Simulation summary

formula; space group; case; theory; remark; calculated VBM–CBM gap [eV]
Sc₂MoO₆; P4₂/mnm, #136; -; WC; -; 1.81
Y5Ir2O12; C2/m; -; hybrid DFT (HSE06); doubtful: the cell isn't fully relaxed; 0.28
SrCaCo₄N₄; I422, #97; -; WC; -; 0.00
Ag₂GaAl₄ (112̄0); R3̄m, #166; 7.5-Å-thick slab; DFT (LDA); -; 0.00